According to HSE06 ΔSCF on r²SCAN+rVV10 geometries, a surface C atom (bonded to 3 H, and to O of the adsorbate; 0.9 Å above the adsorbate-free surface's top heavy atom) beside reacted O2 (turned into CH3O2 (with CH3 from the slab, on Si)) on low-cristobalite SiO2(101) with surface Si–CH3 species at an areal density of 4.9 nm⁻² (surface coverage 0.61 nm⁻²) (remark: its lab check passed, but had no case like this; other products may be lower) has a binding energy E_b of the carbon 1s level with respect to the vacuum level of the surface without adsorbates (calibrated to one measured line) of 291.55 eV.